Simulation summary

* B2Ca2InIr5 [P4/mbm, #127]: r2SCAN electric field gradient Vzz at Ca 4.27 ×10²¹ V/m², asymmetry parameter of the electric field gradient at Ca 0.26, absolute value of the nuclear quadrupole coupling constant of calcium 4.21 MHz, highest ν_NQR(Ca) 0.896 MHz, electric field gradient Vzz at In 8.59 ×10²¹ V/m², asymmetry parameter of the electric field gradient at In 0.00
* BaBiKO4 [I4mm, #107]: r2SCAN electric field gradient Vzz at K -0.37 ×10²¹ V/m², asymmetry parameter of the electric field gradient at K 0.00, absolute value of the nuclear quadrupole coupling constant of potassium 0.541 MHz, highest ν_NQR(K) 0.271 MHz, electric field gradient Vzz at Ba -6.50 ×10²¹ V/m², asymmetry parameter of the electric field gradient at Ba 0.00
* BiRhO3 [R3c]: r2SCAN electric field gradient Vzz at Bi -6.60 ×10²¹ V/m², asymmetry parameter of the electric field gradient at Bi 0.00, absolute value of the nuclear quadrupole coupling constant of bismuth 67.3 MHz, highest ν_NQR(Bi) 11.2 MHz, electric field gradient Vzz at Rh 0.49 ×10²¹ V/m², asymmetry parameter of the electric field gradient at Rh 0.00
* FeV4W [P4/mmm, #123]: r2SCAN electric field gradient Vzz at W 1.06 ×10²¹ V/m², asymmetry parameter of the electric field gradient at W 0.00, electric field gradient Vzz at Fe -3.38 ×10²¹ V/m², asymmetry parameter of the electric field gradient at Fe 0.00
* Li2Ag4P6O18·2H2O [P-1, #2]: r2SCAN electric field gradient Vzz at Li 0.037 ×10²¹ V/m², asymmetry parameter of the electric field gradient at Li 0.86, absolute value of the nuclear quadrupole coupling constant of lithium 0.036 MHz, highest ν_NQR(Li) 0.020 MHz
* Zr2Ge [Pnma]: r2SCAN electric field gradient Vzz at Ge -4.83 ×10²¹ V/m², asymmetry parameter of the electric field gradient at Ge 0.70, absolute value of the nuclear quadrupole coupling constant of germanium 22.9 MHz, highest ν_NQR(Ge) 3.66 MHz
* Ca2CuN2 [I4/mmm, #139]: r2SCAN electric field gradient Vzz at Ca 3.55 ×10²¹ V/m², asymmetry parameter of the electric field gradient at Ca 0.00, absolute value of the nuclear quadrupole coupling constant of calcium 3.50 MHz, highest ν_NQR(Ca) 0.750 MHz, electric field gradient Vzz at Cu -12.6 ×10²¹ V/m², asymmetry parameter of the electric field gradient at Cu 0.00
* Br2CY2 [R-3m, #166]: r2SCAN+rVV10 electric field gradient Vzz at Y 0.67 ×10²¹ V/m², asymmetry parameter of the electric field gradient at Y 0.00, electric field gradient Vzz at C 0.186 ×10²¹ V/m², asymmetry parameter of the electric field gradient at C 0.00, electric field gradient Vzz at Br 4.41 ×10²¹ V/m², asymmetry parameter of the electric field gradient at Br 0.00
* Cs8As2Te [Immm]: r2SCAN+rVV10 electric field gradient Vzz at As -4.04 ×10²¹ V/m², asymmetry parameter of the electric field gradient at As 0.16, absolute value of the nuclear quadrupole coupling constant of arsenic 30.4 MHz, highest ν_NQR(As) 15.3 MHz, electric field gradient Vzz at Te 6.37 ×10²¹ V/m², asymmetry parameter of the electric field gradient at Te 0.65
* Al2AuBaIn [I4mm, #107]: r2SCAN electric field gradient Vzz at Ba 5.13 ×10²¹ V/m², asymmetry parameter of the electric field gradient at Ba 0.00, absolute value of the nuclear quadrupole coupling constant of barium 29.3 MHz, highest ν_NQR(Ba) 14.6 MHz, electric field gradient Vzz at In 1.63 ×10²¹ V/m², asymmetry parameter of the electric field gradient at In 0.00
* Mn3NiO24P6Sn2 [P1, #1]: r2SCAN+U electric field gradient Vzz at Ni -2.00 ×10²¹ V/m², asymmetry parameter of the electric field gradient at Ni 0.66, absolute value of the nuclear quadrupole coupling constant of nickel 7.84 MHz, highest ν_NQR(Ni) 4.20 MHz
* O6Pd2PtZn [Cmmm, #65]: r2SCAN electric field gradient Vzz at Zn 6.72 ×10²¹ V/m², asymmetry parameter of the electric field gradient at Zn 0.34, absolute value of the nuclear quadrupole coupling constant of zinc 19.8 MHz, highest ν_NQR(Zn) 5.82 MHz
* SrLaAgSe2S [Cmcm]: r2SCAN+rVV10 electric field gradient Vzz at S -5.29 ×10²¹ V/m², asymmetry parameter of the electric field gradient at S 0.96, absolute value of the nuclear quadrupole coupling constant of sulfur 8.88 MHz, highest ν_NQR(S) 5.07 MHz
* Ba2Ga6IrRu [Fm-3m, #225]: r2SCAN electric field gradient Vzz at Ba 0.00 ×10²¹ V/m², electric field gradient Vzz at Ru 0.00 ×10²¹ V/m², electric field gradient Vzz at Ir 0.00 ×10²¹ V/m², electric field gradient Vzz at Ga -20.6 ×10²¹ V/m², asymmetry parameter of the electric field gradient at Ga 0.00, absolute value of the nuclear quadrupole coupling constant of gallium 85.3 MHz
* β-Na2S2: r2SCAN electric field gradient Vzz at S 28.6 ×10²¹ V/m², asymmetry parameter of the electric field gradient at S 0.00, absolute value of the nuclear quadrupole coupling constant of sulfur 47.9 MHz, highest ν_NQR(S) 24.0 MHz
* TiPd2Pt [Cmcm]: r2SCAN electric field gradient Vzz at Ti -1.96 ×10²¹ V/m², asymmetry parameter of the electric field gradient at Ti 0.07, absolute value of the nuclear quadrupole coupling constant of titanium 11.7 MHz, highest ν_NQR(Ti) 2.51 MHz, electric field gradient Vzz at Pd 5.17 ×10²¹ V/m², asymmetry parameter of the electric field gradient at Pd 0.09
* As2CoHfY [P63mc, #186]: r2SCAN electric field gradient Vzz at Co 0.81 ×10²¹ V/m², asymmetry parameter of the electric field gradient at Co 0.00, absolute value of the nuclear quadrupole coupling constant of cobalt 8.18 MHz, highest ν_NQR(Co) 1.75 MHz
* Ag4Te3 [Fd-3m]: r2SCAN+rVV10 electric field gradient Vzz at Ag -6.64 ×10²¹ V/m², asymmetry parameter of the electric field gradient at Ag 0.00
* CsSrNpBr6 [P-31c]: r2SCAN+U electric field gradient Vzz at Cs -0.92 ×10²¹ V/m², asymmetry parameter of the electric field gradient at Cs 0.00, absolute value of the nuclear quadrupole coupling constant of cesium 0.076 MHz, highest ν_NQR(Cs) 0.016 MHz, electric field gradient Vzz at Sr 1.19 ×10²¹ V/m², asymmetry parameter of the electric field gradient at Sr 0.00
* Ga2GeNb5 [I4/mcm, #140]: r2SCAN electric field gradient Vzz at Ga -4.23 ×10²¹ V/m², asymmetry parameter of the electric field gradient at Ga 0.89, absolute value of the nuclear quadrupole coupling constant of gallium 17.5 MHz, highest ν_NQR(Ga) 9.82 MHz, electric field gradient Vzz at Ge 2.84 ×10²¹ V/m², asymmetry parameter of the electric field gradient at Ge 0.00
* InMoO6Sr2 [I4/mmm, #139]: r2SCAN+U electric field gradient Vzz at Sr -1.98 ×10²¹ V/m², asymmetry parameter of the electric field gradient at Sr 0.00, absolute value of the nuclear quadrupole coupling constant of strontium 14.6 MHz, highest ν_NQR(Sr) 2.43 MHz, electric field gradient Vzz at In 3.05 ×10²¹ V/m², asymmetry parameter of the electric field gradient at In 0.00
* K2CuVS4 [Fddd]: r2SCAN+rVV10 electric field gradient Vzz at S 3.45 ×10²¹ V/m², asymmetry parameter of the electric field gradient at S 0.98, absolute value of the nuclear quadrupole coupling constant of sulfur 5.79 MHz, highest ν_NQR(S) 3.32 MHz
* GaMn2V2 [I4mm, #107]: r2SCAN electric field gradient Vzz at Ga -4.67 ×10²¹ V/m², asymmetry parameter of the electric field gradient at Ga 0.00, absolute value of the nuclear quadrupole coupling constant of gallium 19.3 MHz, highest ν_NQR(Ga) 9.64 MHz
* ClGaHg2 [P21/m, #11]: r2SCAN+rVV10 electric field gradient Vzz at Ga -5.43 ×10²¹ V/m², asymmetry parameter of the electric field gradient at Ga 0.07, absolute value of the nuclear quadrupole coupling constant of gallium 22.4 MHz, highest ν_NQR(Ga) 11.2 MHz, electric field gradient Vzz at Cl 1.68 ×10²¹ V/m², asymmetry parameter of the electric field gradient at Cl 0.03